First-principles data

Calculations on the (001) surface of MoGa2 (space group Fddd) (slab: large) with r2SCAN yield a DFT-r2SCAN H2O adsorption energy of -0.56 eV, a DFT-r2SCAN NH3 adsorption energy of -0.91 eV and an adsorption energy of H2O relative to that of NH3 at the r²SCAN level of 0.34 eV.
Calculations on ReB2-type ruthenium diboride(10-10) (slab: large) with r2SCAN yield a DFT-r2SCAN H2O adsorption energy of -0.70 eV, a DFT-r2SCAN NH3 adsorption energy of -1.50 eV and an adsorption energy of H2O relative to that of NH3 at the r²SCAN level of 0.81 eV.
Calculations on the (001) surface of Co6Pt18BP3 (space group Pmmm) with r2SCAN yield a DFT-r2SCAN H2O adsorption energy of -0.51 eV.